atomic N adsorbed on Ru(0001) precovered with 1.3 PhEt per nm², 1.59 nm² cell, PhEt: ethylbenzene; optB88-vdW//rev-vdW-DF2 (remark: the same calculation in rev-vdW-DF2 missed its lab check on clean surfaces; the clean surface's cell may differ in width); change in adsorption energy from the clean surface (positive if weaker): -0.03 eV